We ran r²SCAN on HfNiPtZn (space group I-4m2, No. 119) and found that its states at Fermi level with spin-orbit coupling is 0.30 per eV per atom and its cohesive energy with spin-orbit coupling is 4.99 eV/atom.
We ran r²SCAN on YAu7Ga5 (space group Imm2) and found that its unscreened plasma energy of free electrons is 4.23 eV, its least unscreened plasma energy over polarisations is 3.67 eV, its lowest plasmon is 11.99 eV, its plasmonic quality −ε1/ε2 at 633 nm is 0.90, its sunlight absorbed by an opaque piece is 26 % and its daylight through a 10 nm film is 20 %.
We ran r²SCAN+rVV10 on C6H11N2O4P (space group C2221, No. 20) and found that its mean Bader basin volume (C) is 7.3 Å³, its mean Bader basin volume (H) is 6.2 Å³, its mean Bader basin volume (P) is 3.8 Å³, its mean Bader basin volume (O) is 16.5 Å³ and its mean Bader basin volume (N) is 14.7 Å³.
We ran r²SCAN+rVV10 shifted to the HSE06 gap on Br6MgRbRu (space group P312, No. 149) and found that its refractive index at long wavelengths is 1.89, its electronic permittivity is 3.57, its refractive index at 589 nm is 2.01, its birefringence at long wavelengths is 0.068, its birefringence at 589 nm is 0.276 and its onset of direct absorption at 1 per μm is 1.98 eV.
When CdGdRh4 (space group F-43m, No. 216) is calculated with r²SCAN, the formation energy is -0.42 eV/atom.
When Mo6TiV (space group P4/mmm, No. 123) is calculated with r²SCAN, the bulk modulus is 243 GPa.
When Ca2FeO4 (space group Pbam, No. 55) is calculated with HSE, the sizes of the largest moments within atomic spheres (Fe) is 3.32 μB and the sizes of the largest moments within atomic spheres (O) is 0.13 μB.
When Gd3O16V4Y (space group C222, No. 21) is calculated with r²SCAN, the magnetisation is 0.25 T.
We ran r²SCAN on WPt (space group Pmma) and found that its unscreened plasma energy of free electrons is 5.22 eV, its least unscreened plasma energy over polarisations is 3.18 eV, its lowest plasmon is 14.56 eV, its sunlight absorbed by an opaque piece is 42 %, its daylight through a 10 nm film is 20 % and its width of hyperbolic range is 0.00 eV.
We ran HSE on Cu3F3O4P (space group R3, No. 146) and found that its computed least direct gap is 4.03 eV.
We ran r²SCAN+rVV10 on C28H32ClCuN8S4 (space group I-4, No. 82) and found that its electrons per atom (filled shells, C 2p) is 2.7, its band centre from the valence band top (filled shells, C 2p) is -5.75 eV, its electrons per atom (filled shells, S 3p) is 4.4, its band centre from the valence band top (filled shells, S 3p) is -2.74 eV, its electrons per atom (filled shells, Cl 3p) is 5.6 and its band centre from the valence band top (filled shells, Cl 3p) is -2.34 eV.
We ran r²SCAN on Ca4Bi6O13 (space group Amm2) and found that its formation energy is -1.99 eV/atom.
We ran r²SCAN+rVV10 on BaBr6Pb2 (space group P-31m, No. 162) and found that its electron effective mass is 0.60 m_e.
We ran r²SCAN on HfP2Pd7 (space group I4/mmm, No. 139) and found that its interband ε2 (3 eV) is 11 and its interband ε2 (5 eV) is 9.4.
When BaBi5 (space group Immm, No. 71) is calculated with r²SCAN+rVV10, the states at the Fermi level is 0.55 per eV per atom.
We ran r²SCAN+rVV10 on BCl18Rb4Zr6 (space group C2/m, No. 12) and found that its magnetic moment is 0.03 μB/atom.
When Cl6LiMoRb (space group C2, No. 5) is calculated with r²SCAN+U+rVV10, the hole mass (at 20° from [10−1]) is 4.1 m_e, the hole mass (at 14° from [101]) is 5.9 m_e and the hole mass (along b) is 6.0 m_e.
When La3Rh2Al9 (space group Immm) is calculated with r²SCAN, the states at the Fermi level is 0.40 per eV per atom.
We ran r²SCAN on MgAl2O4 (space group P3m1) and found that its elastic constant (C11) is 378 GPa, its elastic constant (C12) is 126 GPa, its elastic constant (C13) is 96.8 GPa, its elastic constant (C33) is 400 GPa, its elastic constant (C44) is 94.0 GPa and its elastic constant (C14) is -42.2 GPa.
We ran r²SCAN on Au2Pd (space group C2/m, No. 12) and found that its electrons per atom (filled shells, Pd 4d) is 9.5, its band centre from the Fermi level (filled shells, Pd 4d) is -2.03 eV, its electrons per atom (filled shells, Au 5d) is 9.7 and its band centre from the Fermi level (filled shells, Au 5d) is -4.05 eV.
We ran r²SCAN+rVV10 on dilithium tartrate (space group C2221, No. 20) and found that its elastic constant (C44) is 8.1 GPa, its elastic constant (C55) is 20.5 GPa and its elastic constant (C66) is 15.0 GPa.
When Co2FeZn (space group P4/mmm, No. 123) is calculated with r²SCAN, the mean Bader basin volume (Fe) is 11.1 Å³, the mean Bader basin volume (Co) is 11.9 Å³ and the mean Bader basin volume (Zn) is 11.4 Å³.
We ran r²SCAN on Sc4ZnC2Bi (space group P-6m2) and found that its sizes of spin moments (with spin-orbit coupling, Zn) is 0.17 μB.
We ran r²SCAN+U on BMnO4Sr (space group Pnma, No. 62) and found that its mean Bader charge (Sr) is 1.65 e, its mean Bader charge (Mn) is 1.83 e, its mean Bader charge (B) is 2.40 e and its mean Bader charge (O) is -1.47 e.